First-principles data

[DFT-PBEsol] AsSU in No. 139: incompressibility = 108 GPa; vs experiment: AsSU (P4/nmm): bulk modulus 105 GPa
[rVV10] Pt₄Se₈Te₂Zr in No. 156, keeping the VPt₄Se₈Te₂ lattice: incompressibility = 60 GPa
[PET-OMat-S (machine-learned potential)] AuFe₄Tb in No. 216: incompressibility = 117 GPa
[SevenNet-0 (machine-learned potential)] AlBiCu₂Se₄ in No. 121: incompressibility = 49 GPa
[PET-OMAD-S (machine-learned potential)] Cu₂HgSe₂SnTe₂ in No. 1, P1 site ordering, fraction of unlike pairs = 50%: incompressibility = 49 GPa
[PET-OMat-S (machine-learned potential)] PbSn2ZnS4 in P2/m: incompressibility = 54 GPa
[PET-OMat-S (machine-learned potential)] Ag₂Mn₃Ru in No. 6 (remark: doubtful): incompressibility = 102 GPa
[SevenNet-0 (machine-learned potential)] AgHgKS₂ in No. 1: incompressibility = 19 GPa